First-principles data

Formula  Symmetry  Theory  Saturation magnetisation μ_0M_s [T]  Spin polarisation P(E<sub>F</sub>) [%]
GdIrCu  Imma  DFT (r2SCAN)  1.62  20